First-principles data

Within DFT (r2SCAN), Y3CuGa2Al3 (P-62m) (remark: metallic, and in good metals electrons carry most of the heat) is found to have an electronic part of the thermal conductivity at room temperature derived from the electrical resistivity via the W–F law of 17 W/(m·K), a bulk-to-shear modulus ratio of 1.45, a longitudinal sound velocity of 5.66 km s⁻¹, a sound velocity v$_T$ (shear mode) of 3.39 km s⁻¹, an average elastic wave velocity v$_m$ of 3.75 km s⁻¹, a Debye temperature T$_D$ of 413 K and a minimum lattice thermal conductivity of 0.95 W/(m·K).

trigonal Zn$_8$GaAl$_6$ (P$\bar{3}$, #147) was studied in DFT (r2SCAN), where its intraband plasma frequency equals 7.02 eV, its Fermi velocity v$_F$ (rms) equals 9.54 ×10⁵ m/s, its product of electrical resistivity ρ and carrier mean free path λ equals 10.2 ×10⁻¹⁶ Ω m², its ω$_p$,min equals 6.98 eV, its maximum plasma frequency equals 7.11 eV and its ρλ product along the best axis equals 9.71 ×10⁻¹⁶ Ω m².

Within DFT (r2SCAN), tetragonal Sr$_2$ScPd$_4$Sb$_3$ (P$\bar{4}$m2, #115) is found to have a Sc NQCC (absolute value) of 12.9 MHz and a max. NQR freq. (Sc) of 2.76 MHz.

tetragonal LaNiIn$_3$ (I4mm, #107) was studied in DFT (r2SCAN), where its occupation n_5d per La atom equals 2.1, its normalized first moment of the occupied La 5d projected density of states about E$_F$ equals -1.91 eV, its occupation n_4f per La atom equals 0.1, its normalized first moment of the occupied La 4f projected density of states about E$_F$ equals -1.27 eV, its occupation n_3d per Ni atom equals 8.9 and its normalized first moment of the occupied Ni 3d projected density of states about E$_F$ equals -1.51 eV.

Within DFT (r2SCAN), trigonal TaMo$_3$Ga$_2$C$_2$ (P3m1, #156) is found to have an occupation n_5d per Ta atom of 3.9, a normalized first moment of the occupied Ta 5d projected density of states about E$_F$ of -3.88 eV, an occupation n_4d per Mo atom of 5.1, a normalized first moment of the occupied Mo 4d projected density of states about E$_F$ of -3.57 eV, an occupation n_4s per Ga atom of 1.1 and a normalized first moment of the occupied Ga 4s projected density of states about E$_F$ of -6.94 eV.

Within DFT (r2SCAN), tetragonal Pd$_3$Cu$_4$Au (P4/mmm, #123) is found to have an intraband plasma frequency of 5.76 eV, a Fermi velocity v$_F$ (rms) of 8.34 ×10⁵ m/s, a product of electrical resistivity ρ and carrier mean free path λ of 13.0 ×10⁻¹⁶ Ω m², an ω$_p$,min of 5.67 eV, a maximum plasma frequency of 5.81 eV and a ρλ product along the best axis of 12.4 ×10⁻¹⁶ Ω m².

Within DFT (r2SCAN), Sr2IrPtSn4 (Amm2) is found to have an elastic stiffness constant C$_{11}$ of 106 GPa, an elastic stiffness constant C$_{12}$ of 79.1 GPa, an elastic stiffness constant C$_{13}$ of 34.0 GPa, an elastic stiffness constant C$_{22}$ of 134 GPa, an elastic stiffness constant C$_{23}$ of 39.6 GPa and an elastic stiffness constant C$_{33}$ of 76.5 GPa.

orthorhombic Sr$_2$MgAsP (Cmc2$_1$, #36) was studied in hybrid DFT (HSE06), where its calculated min. direct gap equals 1.95 eV and its calculated electronic band gap E$_g$ with SOC included equals 1.79 eV.